Calculated properties

Task: estimate the r2SCAN meta-GGA result for C_O + H near the interface of amorphous Al2O3 on amorphous InGaZnO4 (6.3 Å into the amorphous InGaZnO4 from interface 2) (remark: one site in one model; a metastable level in HSE06; the glass itself may hold the carrier; the passivant doesn't stay bonded at the defect; includes a wider rearrangement of the stack; the same calculation in HSE06 missed its lab check).
Answer: thermodynamic charge-state transition energy (+4/+3) measured from the valence band top of amorphous InGaZnO4 0.97 eV

Q: What does r2SCAN meta-GGA give for a Ga vacancy near the interface of amorphous HfO2 on amorphous InGaZnO4 (1.0 Å into the amorphous InGaZnO4 from interface 1) (remark: one site in one model; one charge is only metastable; the glass itself may hold the carrier; the defect moves or rebonds away from this site; includes a wider rearrangement of the stack; the same calculation in HSE06 missed its lab check)?
A: The thermodynamic charge-state transition energy (-1/-2) measured from the valence band top of amorphous InGaZnO4 is 2.18 eV and the thermodynamic charge-state transition energy (-1/-3) measured from the valence band top of amorphous InGaZnO4 is 1.67 eV.

Task: estimate the TASK result for V_O with added H near the a-SiO2/a-InGaZnO4 interface (3.1 Å into the amorphous InGaZnO4 from interface 2) (remark: one site in one model; a metastable level in HSE06; the glass itself may hold the carrier; the passivant doesn't stay bonded at the defect; an unsure charge correction; its depth differs with its charge; the same calculation in HSE06 missed its lab check).
Answer: thermodynamic charge-state transition energy (+3/+2) measured from the valence band top of amorphous InGaZnO4 2.02 eV